Crystal, Symmetry, Theory, Remark, ρ_ph along the a axis at 673 K [μΩ-cm], Phonon-limited electrical resistivity along b at 673 K [μΩ-cm], Electron-phonon resistivity at 673 K along [001] [μΩ-cm], Orientationally averaged phonon-limited resistivity at 673 K [μΩ-cm]
CaIn4Ni, Cmcm, r²SCAN + SOC + Boltzmann transport, the same calculation in r2SCAN missed its lab check, 23.2, 51.1, 37.5, 33.6
Ag2Ca, Imma, PBEsol + Boltzmann transport, the same calculation in r2SCAN missed its lab check, 12.8, 23.5, 18.7, 17.2